Simulation summary

bare (0001) face of beta-Si$_3$N$_4$, surface Si atom (bonded to 3 N, and to C of the adsorbate; 0.3 Å below the adsorbate-free surface's top heavy atom) beside intact adsorbed acetylacetone (enol), at a coverage of 0.67/nm² | HSE06 ΔSCF on r²SCAN+rVV10 geometries (remark: its lab check passed, but had no case like this; the surface is metastable, as it has a lower form; at best metastable, as a reacted form is lower) | core-level Si 2p3/2 binding energy (from the vacuum level of the adsorbate-free surface, calibrated to one measured line): 106.79 eV | core-level Si 2p3/2 binding-energy shift (relative to the substrate's own line): -0.02 eV
gas-phase ion-pair formation e⁻ + AlF3(thf) → AlF2(thf)⁺ + F⁻ + e⁻, thf: tetrahydrofuran | ωB97M-V//ωB97X-D3(BJ) (remark: not checked against measurements) | thermochemical threshold energy at 0 K: 9.51 eV